Simulation summary

Calculations on oxygen vacancy in amorphous In₂O₃ (Fermi energy at E_C, chemical potential set by ½O₂) with HSE06 (remark: a learned potential made the glass; not checked against measurements) yield a sample-to-sample σ of the lowest-site formation energy plus long-range migration barrier, q = +2 of 0.28 eV.